{"compound": "CuAs2O6", "space_group": "P-1", "system": "on the lattice of CuV2O6", "method": "PBEsol", "magnetic moment per atom [μB per atom]": 0.11}
{"compound": "Co3Cu5", "space_group": "P4/mmm", "method": "LDA", "magnetic moment per atom [μB per atom]": 0.57}
{"compound": "MoSbF₆", "space_group": "R-3, no. 148", "method": "HSE03", "magnetic moment per atom [μB per atom]": 0.38}
{"compound": "D019 Fe₃Ga", "system": "-3% (0001) biaxial strain", "method": "PBEsol", "magnetic moment per atom [μB per atom]": 1.48}
{"compound": "Ir-Co compound IrCo₈", "space_group": "I4/mmm, no. 139", "system": "4 GPa", "method": "r2SCAN", "magnetic moment per atom [μB per atom]": 1.76}
{"compound": "Fe-Cu-Ga compound FeCu₂Ga", "space_group": "Fm-3m, no. 225", "system": "6 GPa", "method": "LDA", "magnetic moment per atom [μB per atom]": 0.60}
{"compound": "gadolinium aluminum oxide (Gd₃AlO)", "space_group": "P-4m2, no. 115", "system": "6 GPa", "method": "HSE12s", "magnetic moment per atom [μB per atom]": 0.00}
{"compound": "vanadium titanium rhenium sulfide (V₂TiReS₈)", "space_group": "Pmm2, no. 25", "system": "Pmm2 atomic arrangement with 0% mixed pairs", "method": "rVV10", "magnetic moment per atom [μB per atom]": 0.15}